CaTiPd2 in P4/mmm (on the lattice of CaTiNi2) was studied in DFT (PBEsol), where its computed energy band gap equals 0.00 eV.
rhombohedral K₃Rb₃TeS₂Se₃ in R3 (-1.5% [11̄00] uniaxial strain) was studied in GLLB-SC, where its computed energy band gap equals 2.26 eV.
Within r2SCAN meta-GGA, monoclinic Zn₂SrCl₅F in Cm is found to have a computed energy band gap of 4.87 eV.
tetragonal Al₂RuCa in P4/mmm (using the CaRuGa₂ cell parameters) was studied in HSE06 hybrid DFT, where its computed energy band gap equals 0.00 eV.